When a 2D slab of Hf2ZrS3Se3 in Cm (3-layer) is calculated with vdW-DF-C09, the cleaving energy is 0.45 J/m2. We ran PET-MAD-S 1.6+D3(BJ) (machine-learned potential) on a 2D slab of GaSe in C2/m (number of layers: 1) and found that its cleaving energy is 0.24 J/m2. When a 2D slab of 2H-VS2 in P63/mmc (4-layer) is calculated with PBE+D3(BJ), the cleaving energy is 0.58 J/m2. When a 2D slab of tetradymite-type Bi2SeTe2 (2-layer) is calculated with MACE-MPA-0+D3(BJ) (machine-learned potential), the cleaving energy is 0.44 J/m2. When a 2D slab of HfPt2S6 in C2/m (number of layers: 1) is calculated with PET-MAD-S 1.6+D3(BJ) (machine-learned potential), the cleaving energy is 0.42 J/m2. When a 2D slab of Bi3SbTe6 in Pm (2-layer) is calculated with PBE+D3(BJ), the cleaving energy is 0.45 J/m2. We ran PBE+D3(BJ) on a 2D slab of BiInSe3 in R3m (3-layer) and found that its cleaving energy is 0.41 J/m2. We ran PBE+D3(BJ) on a 2D slab of NbWS2Se2 in Cm (2-layer) and found that its cleaving energy is 0.66 J/m2.